First-principles data

formula, system, theory, remark, "initial-state As 3d core-level binding-energy shift relative to the perfect crystal, averaged over 3 atoms 3.1 Å from the defect center [eV]", "initial-state As 3d core-level binding-energy shift relative to the perfect crystal, averaged over 3 atoms 5.1 Å from the defect center [eV]"
gallium(III) arsenide (GaAs), "zinc-on-gallium substitution complexed with a selenium-on-arsenic substitution, q = 0", r²SCAN, such values missed their lab check; one k-point can split like atoms by about 0.3 eV, -0.30, 0.09